Calculated properties

r2SCAN on r2SCAN+rVV10 geometries run on a-Al2O3 functionalized with OH at 7.2 groups/nm², surface Al atom (bonded to 5 O, and to N of the adsorbate; 1.9 Å below the adsorbate-free surface's top heavy atom) beside intact adsorbed EtNH2, adsorbed at a surface density of 0.90 × 10¹⁴ per cm² (remark: one small patch, and a learned potential made the glass; the surface is metastable, as it has a lower form) finished: Bader charge of Al (ground state) = 2.51 e, Bader charge of Al (with the core hole, counting its charge) = 2.94 e